ordered Hf$_{1.5}$Ti$_{0.5}$N (010) surface (#38), t$_{film}$ = 3.7 Å | PBEsol | mean nearest-neighbor separation: 2.123 Å | slab thickness d between the centres of the outermost atoms: 2.845 Å | separation of the closest pair of atoms: 2.081 Å
ordered Ta$_{0.5}$Nb$_{0.5}$WS$_{4}$, nanosheet | PBEsol | electronic density of states near the Fermi level (within about 0.4 eV): 0.423 states/eV per atom | ΔE$_{mix}$ vs. isostructural 2D NbWS$_{4}$ and 2D TaWS$_{4}$: -0.351 meV/atom
Ge2SiN4 (I-42d), neutral N vacancy, 28-atom cell | LDA (remark: doubtful: the moment doesn't fit the electron count, so bands are partly filled on this k-mesh) | cell spin magnetic moment: 0.617 μ_B | largest single-site spin moment (m$_{max}$): 0.173 μ_B
Pb$_{4}$Hf$_{2}$ZrNbO$_{12}$ (#139) | PBE | mean atomic volume: 14.2 Å3/atom
2H-WSSe | r2SCAN+D3(BJ) | electron effective mass: 0.51 mₑ
IrPt$_{2}$ (#71) | MACE-MPA-0 (machine-learned potential) | E$_{form}$: 0.08 eV per atom
ordered Sc$_{0.8}$In$_{0.2}$N (100) surface (#12), t$_{film}$ = 18.4 Å | PBE (remark: doubtful: it includes the strain energy of another functional's geometry) | specific surface energy: 3.13 J/m2
InGaTe$_{5}$ (100) surface (#82), t$_{film}$ = 7.9 Å | LDA | EA: 4.36 eV